Calculated properties

compound & system & theory & remark & result \\
\hline
hydroxylated tetragonal SrTiO$_3$(001) (SrO termination, reconstructed) with Sr-Sr bridging OH and lattice OH, after replacing 3.3 OH per nm² with F & reaction OH(surface) + HF(g) → F(surface) + H2O(g), 1.21 nm² cell & (RPA+rSE)@PBEsol//r2SCAN+rVV10 & not checked against measurements; rSE may overbind here & avg. reaction energy, zero to current coverage -0.80 eV \\
Br-exchanged β-Si$_3$N$_4$(10$\bar{1}$0) (initially 4.5 NH$_2$ and 4.5 NH per nm², 4.5 NH$_2$ per nm² replaced by Br) & reaction NH2(surface) + 1/2 Br2(g) → Br(surface) + 1/2 N2(g) + H2(g), 1.32 nm² cell & RPBE//r2SCAN+rVV10 & not checked against measurements & avg. reaction energy, zero to current coverage 0.32 eV \\
4H polytype SiC(11$\bar{2}$0), adsorbed O coverage 0.9 nm⁻² on the initially clean surface & reaction O(g) → O(surface), 1.07 nm² cell & HSE06//r2SCAN+rVV10 & r2SCAN+rVV10 missed its lab check on metals; a rebuilt layer, which a real surface needn't reach; this coverage is unstable against its neighbours, or a lower structure was missed & avg. reaction energy, zero to current coverage -5.31 eV \\
fluorinated monoclinic HfO2(001), with 7.6 bridging F per nm², after replacing 2.8 O per nm² by 2 F each & reaction O(surface) + 2 HF(g) → 2 F(surface) + H2O(g), 1.05 nm² cell & rev-vdW-DF2//r2SCAN+rVV10 & not checked against measurements; a rebuilt layer, which a real surface needn't reach; the starting surface has a lower form & avg. reaction energy, zero to current coverage -1.63 eV; mean ΔE$_{rxn}$ from 1.9 nm⁻² up to this coverage -1.49 eV \\
F adsorbed on clean Cu(100), coverage 7.9 nm⁻² & reaction HF(g) → F(surface) + 1/2 H2(g), 1.01 nm² cell & rev-vdW-DF2//r2SCAN+rVV10 & r2SCAN+rVV10 missed its lab check & avg. reaction energy, zero to current coverage -0.19 eV \\
rearranged form of bare C54-TiSi2(001), after adsorbing 0.6 Br per nm² & reaction Br(g) → Br(surface), 1.57 nm² cell & r2SCAN+rVV10 & not checked against measurements; a rebuilt layer, which a real surface needn't reach & avg. reaction energy, zero to current coverage -3.73 eV \\
Cl adsorbed on clean Ru(10$\bar{1}$0), coverage 17.4 nm⁻² & reaction 1/2 Cl2(g) → Cl(surface), 0.92 nm² cell & r2SCAN+rVV10 & this method missed its lab check; a rebuilt layer, which a real surface needn't reach; its electronic state is in doubt; r2SCAN+rVV10's magnetism here may be an artefact & avg. reaction energy, zero to current coverage -1.59 eV; mean ΔE$_{rxn}$ from 13.1 nm⁻² up to this coverage -0.57 eV \\
initially bare Pd(111), after adsorbing 7.6 O per nm² & reaction H2O(g) → O(surface) + H2(g), 0.79 nm² cell & RPBE//r2SCAN+rVV10 & r2SCAN+rVV10 missed its lab check; a rebuilt layer, which a real surface needn't reach; its electronic state is in doubt; r2SCAN+rVV10's magnetism here may be an artefact & avg. reaction energy, zero to current coverage 1.82 eV \\
O adsorbed on clean Nb(110), coverage 13.0 nm⁻² & reaction H2O(g) → O(surface) + H2(g), 0.92 nm² cell & rev-vdW-DF2//r2SCAN+rVV10 & r2SCAN+rVV10 missed its lab check & avg. reaction energy, zero to current coverage -2.13 eV \\
Cl adsorbed on clean Au(111), coverage 3.4 nm⁻² & reaction 1/2 Cl2(g) → Cl(surface), 0.87 nm² cell & RPBE//r2SCAN+rVV10 & r2SCAN+rVV10 missed its lab check & avg. reaction energy, zero to current coverage -0.52 eV; mean ΔE$_{rxn}$ from 1.1 nm⁻² up to this coverage -0.51 eV \\
GaN(10-10), with one NH2 on each top Ga and one H on each top N, after replacing 4.1 NH2 per nm² by Br & reaction NH2(surface) + 1/2 Br2(g) → Br(surface) + 1/2 N2(g) + H2(g), 0.99 nm² cell & HSE06//r2SCAN+rVV10 & not checked against measurements & avg. reaction energy, zero to current coverage -0.48 eV \\
initially bare InP(110), after adsorbing 24.5 O per nm² & reaction H2O(g) → O(surface) + H2(g), 1.47 nm² cell & rev-vdW-DF2//r2SCAN+rVV10 & r2SCAN+rVV10 missed its lab check on metals; a rebuilt layer, which a real surface needn't reach & avg. reaction energy, zero to current coverage -0.47 eV \\
Cl-substituted anatase TiO$_2$(001), with 5.5 O/nm² of the initially bare surface replaced by 2 Cl per O & reaction O(surface) + Cl2(g) → 2 Cl(surface) + 1/2 O2(g), 1.28 nm² cell & HSE06//r2SCAN+rVV10 & not checked against measurements; a rebuilt layer, which a real surface needn't reach; the starting surface has a lower form & avg. reaction energy, zero to current coverage -0.35 eV \\
7.9 F per nm² adsorbed on Ir(111) bearing a (2×2) quarter-monolayer of O in fcc hollows & reaction HF(g) → F(surface) + 1/2 H2(g), 1.02 nm² cell & r2SCAN+rVV10 & this method missed its lab check; a rebuilt layer, which a real surface needn't reach & avg. reaction energy, zero to current coverage 0.39 eV \\
initially clean GaAs(110) with 4.4 adsorbed HCl molecules per nm² & reaction HCl(g) → HCl(surface, split or whole), 1.35 nm² cell & rev-vdW-DF2//r2SCAN+rVV10 & r2SCAN+rVV10 missed its lab check on metals & avg. reaction energy, zero to current coverage -1.25 eV; mean ΔE$_{rxn}$ from 2.2 nm⁻² up to this coverage -1.30 eV \\
Br adsorbed on clean Mo(211), coverage 8.3 nm⁻² & reaction HBr(g) → Br(surface) + 1/2 H2(g), 0.97 nm² cell & r2SCAN+rVV10 & this method missed its lab check; r2SCAN+rVV10's magnetism here may be an artefact & avg. reaction energy, zero to current coverage -2.40 eV \\
initially bare rutile GeO2(110), after adsorbing 8.4 HBr per nm² & reaction HBr(g) → HBr(surface, split or whole), 1.07 nm² cell & rev-vdW-DF2//r2SCAN+rVV10 & not checked against measurements; a rebuilt layer, which a real surface needn't reach; sensitive to the slab's thickness & avg. reaction energy, zero to current coverage -0.86 eV; mean ΔE$_{rxn}$ from 5.6 nm⁻² up to this coverage -0.62 eV \\
N adsorbed on clean W(110), coverage 7.1 nm⁻² & reaction NH3(g) → N(surface) + 3/2 H2(g), 0.85 nm² cell & RPBE//r2SCAN+rVV10 & r2SCAN+rVV10 missed its lab check & avg. reaction energy, zero to current coverage -0.59 eV \\
H adsorbed on clean Rh(100), coverage 27.9 nm⁻² & reaction H(g) → H(surface), 1.15 nm² cell & rev-vdW-DF2//r2SCAN+rVV10 & r2SCAN+rVV10 missed its lab check; r2SCAN+rVV10's magnetism here may be an artefact & avg. reaction energy, zero to current coverage -2.79 eV \\
Si(111) slab with Cl surface coverage of 2.6 atoms per square nanometre, built from the bare (2×2) surface with adatoms and rest atoms & reaction HCl(g) → Cl(surface) + 1/2 H2(g), 1.53 nm² cell & rev-vdW-DF2//r2SCAN+rVV10 & r2SCAN+rVV10 missed its lab check on metals; a rebuilt layer, which a real surface needn't reach & avg. reaction energy, zero to current coverage -1.78 eV \\
initially bare Cu2O(111), after replacing 7.3 O per nm² by 2 Cl each & reaction O(surface) + 2 HCl(g) → 2 Cl(surface) + H2O(g), 1.24 nm² cell & RPBE//r2SCAN+rVV10 & not checked against measurements; a rebuilt layer, which a real surface needn't reach & avg. reaction energy, zero to current coverage -1.50 eV; mean ΔE$_{rxn}$ from 4.8 nm⁻² up to this coverage -1.01 eV \\
initially clean ZrN(100) after adsorption of 14.3 O atoms per nm² & reaction H2O(g) → O(surface) + H2(g), 0.84 nm² cell & RPBE//r2SCAN+rVV10 & not checked against measurements; a rebuilt layer, which a real surface needn't reach; the slab may be too thin & avg. reaction energy, zero to current coverage -0.87 eV \\
m-ZrO$_2$(001) with 7.5 bridging OH nm⁻², after Br substitution of 1.9 OH nm⁻² & reaction OH(surface) + HBr(g) → Br(surface) + H2O(g), 1.07 nm² cell & rev-vdW-DF2//r2SCAN+rVV10 & not checked against measurements & avg. reaction energy, zero to current coverage -0.03 eV; mean ΔE$_{rxn}$ from 0.9 nm⁻² up to this coverage -0.11 eV \\
pristine bixbyite Y$_2$O$_3$(111) after O-to-S substitution at 4.6 sites per nm² & reaction O(surface) + 1/2 S2(g) → S(surface) + 1/2 O2(g), 1.94 nm² cell & HSE06//r2SCAN+rVV10 & not checked against measurements; a rebuilt layer, which a real surface needn't reach & avg. reaction energy, zero to current coverage 1.64 eV \\
Ge(100)-(2×1), with one H on each dimer atom, after adsorbing 0.8 O per nm² & reaction H2O(g) → O(surface) + H2(g), 1.28 nm² cell & (RPA+rSE)@PBEsol//r2SCAN+rVV10 & r2SCAN+rVV10 missed its lab check on metals & avg. reaction energy, zero to current coverage -0.18 eV \\
S/NiSi(010) (coverage 0.9 atoms nm⁻², clean starting surface, Pnma cell with b shortest) & reaction H2S(g) → S(surface) + H2(g), 1.13 nm² cell & rev-vdW-DF2//r2SCAN+rVV10 & not checked against measurements; a rebuilt layer, which a real surface needn't reach; the starting surface has a lower form & avg. reaction energy, zero to current coverage -1.88 eV \\
InGaZnO$_4$ (amorphous, initially bare) after HF adsorption to a surface coverage of 3.4 per square nanometer & reaction HF(g) → HF(surface, split or whole), 1.16 nm² cell & r2SCAN+rVV10 & not checked against measurements; a rebuilt layer, which a real surface needn't reach; one patch of a glass that a learned potential made & avg. reaction energy, zero to current coverage -2.02 eV; mean ΔE$_{rxn}$ from 1.7 nm⁻² up to this coverage -2.08 eV \\
initially bare hexagonal La$_2$O$_3$(0001) after adsorption of 11.6 HF per nm² & reaction HF(g) → HF(surface, split or whole), 1.20 nm² cell & HSE06//r2SCAN+rVV10 & not checked against measurements; a rebuilt layer, which a real surface needn't reach & avg. reaction energy, zero to current coverage -2.09 eV; mean ΔE$_{rxn}$ from 7.5 nm⁻² up to this coverage -1.38 eV \\
initially clean NiAl(110) after adsorption of 13.0 N atoms per nm² & reaction 1/2 N2(g) → N(surface), 0.92 nm² cell & RPBE//r2SCAN+rVV10 & r2SCAN+rVV10 missed its lab check; a rebuilt layer, which a real surface needn't reach; its electronic state is in doubt; r2SCAN+rVV10's magnetism here may be an artefact & avg. reaction energy, zero to current coverage -0.13 eV; mean ΔE$_{rxn}$ from 8.7 nm⁻² up to this coverage -0.42 eV \\
initially bare rutile SnO2(110), after replacing 0.8 O per nm² by S & reaction O(surface) + H2S(g) → S(surface) + H2O(g), 1.29 nm² cell & (RPA+rSE)@PBEsol//r2SCAN+rVV10 & not checked against measurements; sensitive to the slab's thickness & avg. reaction energy, zero to current coverage -0.42 eV \\
Si$_{0.5}$Ge$_{0.5}$(100) with the buckled-dimer p(2×2) reconstruction, originally bare, with an adsorbed Br density of 9.8 atoms nm⁻² & reaction 1/2 Br2(g) → Br(surface), 1.23 nm² cell & rev-vdW-DF2//r2SCAN+rVV10 & r2SCAN+rVV10 missed its lab check on metals; a rebuilt layer, which a real surface needn't reach; one random arrangement of the alloy & avg. reaction energy, zero to current coverage -1.62 eV; mean ΔE$_{rxn}$ from 8.2 nm⁻² up to this coverage -1.10 eV \\
single-layer MoS$_2$ with 8.6 adsorbed Cl atoms per nm² & reaction 1/2 Cl2(g) → Cl(surface), 1.40 nm² cell & r2SCAN+rVV10 & not checked against measurements; a rebuilt layer, which a real surface needn't reach; its electronic state is in doubt & mean ΔE$_{rxn}$ from 2.9 nm⁻² up to this coverage -0.21 eV \\